Q: What does HSE06-D3//r²SCAN+rVV10 give for AlCl3 adsorbed at the a-SiO2 surface with an F density of 4.1 per nm² (coverage 0.69 per nm², intact) (remark: not checked against measurements; one small patch, and a learned potential made the glass; counts from the monomer, though the vapour can be largely dimers; the surface is metastable, as it has a lower form)?
A: The E_slab+ads − E_slab − E_ads,free is -0.91 eV.